DFT results

We ran DFT-PBE on the (010) surface of CeLaAl2Si2 (Imm2) (4.3 Å film) and found that its magnetic moment is 0.2 μB per atom.
When a sheet of CdCl2-type CoCl2 (R-3m) (5 layers) is calculated with DFT (LDA), the magnetic moment is 1.0 μB per atom.
We ran DFT (LDA) on a (110)-oriented NiCo2Mo2 surface (I4/mmm) (7.4-Å-thick slab) and found that its magnetic moment is 0.4 μB per atom.
We ran DFT-PBEsol on MnSbS2Br (C2/m) and found that its magnetic moment is 1.0 μB per atom.